Simulation summary

Ni3Cu4Zn [C2/m] | r²SCAN | largest sphere-integrated spin magnetic moment 0.30 μB